DFT results

compound  symmetry  case  functional  remark  result
the reaction Ti(N(CH3)2)2Cl2* + H* → Ti(N(CH3)2)2Cl* + HCl* on Al-terminated Al3Ti(110)  -  -  harmonic transition-state theory on optB88-vdW//rev-vdW-DF2  the same calculation in rev-vdW-DF2 missed its lab check on barriers  log10 of the forward rate constant in s⁻¹ (200 °C, per site at unit coverages) -6.4; log10 of the forward rate constant in s⁻¹ (300 °C, per site at unit coverages) -2.9; log10 of the forward rate constant in s⁻¹ (400 °C, per site at unit coverages) -0.4; log10 of the backward rate constant in s⁻¹ (300 °C, per site at unit coverages) 6.8
clean C(100)-(2×1) surface of diamond, with symmetric dimers, after uptake of 1.0 O atoms/nm²  -  removal of one surface atom as CO(g), periodic surface cell, 1.01 nm² in area  rev-vdW-DF2//r2SCAN+rVV10  not checked against measurements; an upper bound; its electronic state is in doubt; r2SCAN+rVV10's magnetism here may be an artefact  removal energy (at the easiest site found, with any ligands taken from the surface) 4.18 eV
HCl-adsorbed slab of hydroxylated β-Ga2O3(010) with 5.8 terminal OH and 5.8 bridging OH per nm²  -  associative (non-dissociative) adsorption at 0.73 nm⁻²  r2SCAN+rVV10  at best metastable, as a reacted form is lower in r2SCAN+rVV10  shortest hydrogen bond (Cl-H···O, from the adsorbate's H to the acceptor) 1.44 Å; largest change in Cl-H bond length on adsorption 0.121 Å
SiO2 on Si(001) under 1.5% biaxial tension  -  mean line of the regular Si atoms inside the amorphous SiO2 in a stack  r2SCAN ΔSCF on HSE06 geometries  one small model of the interface; includes this model's interface dipole  core-level Si 2p binding energy (from the valence band maximum of Si, calibrated to one measured line) 103.74 eV
reactant complex of the gas-phase oxidative addition Rh(Me-amd)(CO) + HCl → RhH(Me-amd)Cl(CO)  -  singlet; Me-amd: N,N'-dimethylacetamidinate  ωB97M-V//ωB97X-D3(BJ)  not checked against measurements  enthalpy at 298 K relative to the separated reactants -65.3 kJ/mol
cubic AlNi  Pm-3m  solute Cu atoms, chemical potentials bounded by the elemental phases or spontaneous vacancy formation, competing compounds not considered  RPBE on r2SCAN geometries  the same calculation in r2SCAN missed its lab check; this route is in doubt  equilibrium activation energy of diffusion by Ni vacancies, from its most stable site (Ni-rich) 4.38 eV; equilibrium activation energy of diffusion by Ni vacancies, from its most stable site (Al-rich) 2.42 eV
initially bare monoclinic HfO2(-111), after replacing 3.1 O per nm² by S  -  1.31 nm² cell  HSE06//r2SCAN+rVV10  -  shift of the vacuum level from the unmodified surface (against the potential deep in the slab) 0.95 eV
reaction MoCp2* + O* → Mo(Cp)* + cyclo[CH(O)CHCHCHCH]* on Mo(111)  -  -  harmonic transition-state theory on rev-vdW-DF2  this method missed its lab check on barriers; only an estimate, as no saddle converged  log10 of the forward rate constant in s⁻¹ (200 °C, per site at unit coverages) -10.0; log10 of the forward rate constant in s⁻¹ (300 °C, per site at unit coverages) -6.0; log10 of the forward rate constant in s⁻¹ (400 °C, per site at unit coverages) -3.2; log10 of the backward rate constant in s⁻¹ (300 °C, per site at unit coverages) 1.5
I4/mmm Pt2Si(112) with one adsorbed O atom per cell  -  surface cell area 137 Å²  r2SCAN + Boltzmann transport  this method missed its lab check on pure metals  diffuseness 1 - p of electron scattering (share of drift momentum lost, 0 if specular) 0.805; added resistivity times thickness per surface of a thick film (averaged over current directions) 24.15 μΩ cm nm; added resistivity times thickness per surface of a thick film (current along [11-1]) 19.56 μΩ cm nm; added resistivity times thickness per surface of a thick film (current along [1-10]) 28.73 μΩ cm nm; diffuse-scattering cross-section per defect 2.3 Å²; rise in resistivity times thickness over the clean surface's, scaled to one defect per nm² 0.68 μΩ cm nm
hexagonal Pb3Zr5Si  P63/mcm  r²SCAN geometry  LAK + Boltzmann transport with a constant relaxation time  the same calculation in r2SCAN missed its lab check on Hall coefficients for a constant mean free path; the mean Hall coefficient's sign depends on the scattering that is assumed  ordinary weak-field Hall coefficient at 295 K (negative if electron-like) (field along a) -1.34 ×10⁻¹⁰ m³/C; ordinary weak-field Hall coefficient at 295 K (negative if electron-like) (field along c) 0.677 ×10⁻¹⁰ m³/C; ordinary weak-field Hall coefficient at 295 K (negative if electron-like) (averaged over directions) -0.671 ×10⁻¹⁰ m³/C
shorted MIM capacitor with a wurtzite Al0.67Sc0.33N(0001) dielectric and Pt(111) electrodes  -  8 cation planes thick, ordered alloy with zigzag chains of the rarer cation, fcc Pt strained to fit the film, abrupt single-domain model, with 1/3 H added for each outermost cation at its top interface, polarized away from the top interface  PBEsol on r2SCAN+rVV10 geometries  not checked against measurements  shift of the top interface's electron barrier from the stoichiometric interface's 0.16 eV
H-covered GaN(0001) surface  -  reaction AlCl3(g) + H* → AlCl2* + HCl(g) (exchange with a surface group; the molecule's Cl atom bonds to the surface group's H atom, and the rest of the molecule stays on the surface) at a surface Ga atom, three out of four top-layer atoms carry H, 1.05 nm² simulation cell  transition-state theory on RPBE//r2SCAN+rVV10  not checked against measurements; the products lie above the transition state  log10 of the rate of crossing the barrier in s⁻¹ (from the gas at 1 Torr, per free site, 700 °C) -2.7; log10 of the rate of crossing the barrier in s⁻¹ (from the gas at 1 Torr, per free site, 900 °C) -2.0; log10 of the rate of crossing the barrier in s⁻¹ (from the gas at 1 Torr, per free site, 1100 °C) -1.5; log10 of the rate constant of crossing the barrier in s⁻¹ (from an intermediate, 700 °C) 6.8; log10 of the rate constant of crossing the barrier in s⁻¹ (from an intermediate, 900 °C) 7.9; log10 of the rate constant of crossing the barrier in s⁻¹ (from an intermediate, 1100 °C) 8.6
•Si≡O3 defect near the interface of SiO2 on Si-strained Si0.75Ge0.25(001)  -  3.6 Å into the amorphous SiO2 from interface 2, total charge 0, reaction: Si• + HCl → Si-Cl + H  r2SCAN+rVV10  one path at one site in one model; the released atom ends up bonded, not free; an end point may not be fully relaxed; more than one step, with one saddle converged; not checked against measurements  energy of the transition state relative to the neutral dangling bond alone and HCl in the gas -0.11 eV
CHF3 adsorbed on bare W(110)  -  coverage 0.88 per nm², intact  vdW-DF2  the same calculation in r2SCAN+rVV10 missed its lab check  adsorption energy (negative if bound) -0.17 eV
V_O in amorphous In-Ga-Zn-O (In:Ga:Zn = 2:1:1 at. ratio)  -  N = 171 atoms, sample 7  HSE06 (relaxed in HSE06)  a learned potential made the glass; not checked against measurements; corrected for the glass's own relaxation  long-range migration barrier from the deepest site (charge +2) 1.22 eV
polar orthorhombic HfO2 (space group 29) with cation-site La at 6.25% and compensating O vacancies on 1.56% of the O sublattice  -  one Hf30La2O63 quasi-random supercell as a single-domain (111) film, equibiaxial strain of -3%, Voigt axes set with 1 on the long axis and 3 on the polarization vector counted from the fluorite structure  LDA  not checked against measurements  elastic constant C44 85 GPa; elastic constant C55 82 GPa; elastic constant C66 120 GPa
m-HfO2 (P21/c) with Zr on 75% of cation sites, arranged so the dopants fill neighbouring cation planes in turn, the planes normal to the polar phase's b axis  -  σ = 0, Zr24Hf8O64 supercell  r2SCAN+rVV10  -  monoclinic angle 99.2 degrees; volume per cation site 34.83 Å³
B2H6(ads) on surface-fluorinated wurtzite-structure ZnO(10-10) with 11.9 F per 100 Å²  -  associative (non-dissociative) adsorption at 0.75 nm⁻²  r2SCAN+rVV10  the surface is metastable, as it has a lower form; at best metastable, as a reacted form is lower in r2SCAN+rVV10  net Bader charge on the adsorbate 0.05 e; vacuum level shift on adsorption -0.19 eV
the aqueous equilibrium [Fe(CN)4(H2O)2]²⁻ + CN⁻ ⇌ [Fe(CN)5(H2O)]³⁻ + H2O  -  ligand, in any protonation state: cyanide  r2SCAN-D4/SMD//B3LYP-D4 with 12 explicit outer waters  the same calculation in ωB97M-V/SMD missed its lab check; the method's mean absolute error on like measurements is 1.9 log units; a species may have a lower form  log10 of the binding constant at 25 °C 10.9
initially bare Si0.5Ge0.5(100), with buckled dimers (p(2×2)), after adsorbing 4.9 HCl per nm²  -  periodic surface cell, 1.23 nm² in area  r2SCAN+rVV10  a rebuilt layer, which a real surface needn't reach; one random arrangement of the alloy  mean Bader charge before the modification (surface Ge bonded to 1 H of the added atoms) -0.01 e; mean Bader charge after the modification (surface Ge bonded to 1 H of the added atoms) 0.23 e; mean length of the intact back bonds to Ge, Si before the modification (surface Ge bonded to 1 H of the added atoms) 2.496 Å; mean length of the intact back bonds to Ge, Si after the modification (surface Ge bonded to 1 H of the added atoms) 2.425 Å
CCC(ads) → C2(ads) + C(ads) on Si-terminated TaSi2(10-12)  -  -  harmonic transition-state theory on rev-vdW-DF2  this method missed its lab check on barriers; the surface itself rearranges  log10 of the forward rate constant in s⁻¹ (200 °C) -6.8; log10 of the forward rate constant in s⁻¹ (300 °C) -3.4; log10 of the forward rate constant in s⁻¹ (400 °C) -0.9; log10 of the backward rate constant in s⁻¹ (300 °C, per site at unit coverages) 3.9
the aqueous cleavage of the Ge-Si bond of Ge(GeH3)(SiH3)(OH)-SiH3 (a cluster model of SiGe) by water  -  3 further explicit waters, in pure water, an alternative to the lowest path found, direct path with no adduct  LC-ωPBE-D3(BJ)/SMD//B3LYP-D4  this method missed its lab check; rough, as a constrained structure stands in for a saddle; ωB97M-V's barriers for Ge and SiGe are far above those from measured etch rates  Gibbs energy barrier at 25 °C (largest rise from the reactants or any minimum reached first) 181.7 kJ/mol
dissociative electron attachment to gas-phase WF3Cl yielding WF3⁻ + Cl  -  -  r2SCAN-D4//ωB97X-D3(BJ)  not checked against measurements; a ground state's spin is unsure  thermochemical threshold energy at 0 K 2.91 eV
ferroelectric orthorhombic (Pca2_1) Hf0.5Zr0.5O2(001) sandwiched between short-circuited Si-terminated CoSi2(001) electrodes  -  16-cation-layer single-domain film, chemically ordered alloy, fluorite-type CoSi2 electrodes strained to match it, atomically abrupt interfaces, cubic fluorite as the polarization reference  r2SCAN+rVV10  not checked against measurements  mean out-of-plane polar cation-anion offset in the bulk 0.29 Å